First-principles data

MoMn3B4 (space group Pm) / r²SCAN / ΔEf -0.5 eV/atom
nickel palladium bromide (Ni2PdBr6) (space group No. 164) / r2SCAN+rVV10 / ΔEf -0.6 eV/atom
lutetium hafnium sulfide (LuHfS2) (space group No. 194) / GGA-PBE / ΔEf -1.6 eV/atom
FeCo2H2 (space group P63/mmc) / GGA-PBE / ΔEf 0.0 eV/atom
Dy3Te2S3 (space group C2/m) / r²SCAN / ΔEf -2.0 eV/atom
La2BrCl2 (space group C2/m) / HSEsol / ΔEf -2.0 eV/atom
Cs2CoS2 (space group Ibam) / GGA-PBE / ΔEf -0.8 eV/atom
cesium barium fluoride (Cs2BaF4) (space group No. 62) / r2SCAN+rVV10 / ΔEf -3.3 eV/atom
intermetallic Li2Gd (space group No. 227) / GGA-PBE / ΔEf 0.1 eV/atom
iron ruthenium oxide (FeRu2O6) (space group No. 136) / r²SCAN / ΔEf -1.3 eV/atom
sodium thallium gallium oxide (Na2Tl3GaO4) (space group No. 1) / r²SCAN / ΔEf -1.3 eV/atom
Al2Zr2O5S2 (space group No. 139) / GGA-PBE / ΔEf -2.7 eV/atom
beta-GeBr4 / r2SCAN+D4 / ΔEf -0.7 eV/atom
fluorite-type RhH2 / r²SCAN / ΔEf 0.0 eV/atom
Tm3O3(BO3) (space group P21/m) / GGA-PBE / ΔEf -3.4 eV/atom
intermetallic LiCeMn4 (space group No. 22) / r²SCAN / ΔEf 0.1 eV/atom
potassium palladium phosphide (K2PdP2) (space group No. 63) / HSEsol / ΔEf -0.6 eV/atom
calcium yttrium scandium oxide (CaYScO4) (space group No. 91) / r2SCAN+U / ΔEf -3.7 eV/atom
BaSe·2H2O (space group No. 99) / r2SCAN+rVV10 / ΔEf -1.4 eV/atom
La3Fe2Mo2O12 (space group P1) / r²SCAN / ΔEf -2.7 eV/atom
intermetallic K4Au5Sn (space group No. 12), spin-restricted / r²SCAN / ΔEf -0.3 eV/atom
lead osmium oxide (PbOsO3) (space group No. 227) / r²SCAN / ΔEf -1.1 eV/atom
CsLa2F7 (space group C2/c) / GGA-PBE / ΔEf -3.8 eV/atom
silver cobalt telluride (Ag2CoTe2) (space group No. 72) / r²SCAN / ΔEf 0.0 eV/atom